Computed values

PET-OMAD-S (machine-learned potential) run on Ag3CuBr4 (space group Pm-3m, no. 221) finished: formation energy per atom = -0.29 eV/atom